DFT results

With r2SCAN, we obtain for SrAg6Al4 in P-6m2 a ΔHf of -0.14 eV/atom.
With r2SCAN+rVV10, we obtain for Ca3EuI8 in R-3m a ΔHf of -1.84 eV/atom.